Simulation summary

VTi₂C₂N in C2/m
functional: RPA@r²SCAN
remark: doubtful: the cell and its end members may not have kept one structure
energy relative to the composition-weighted average of Ti₃C₂N and V₃C₂N in their Immm forms: 8.186 meV/atom